According to HSE06, tetragonal HfTiSn4Al6 in I-42m, No. 121 has a theoretical bandgap energy of 0.00 eV.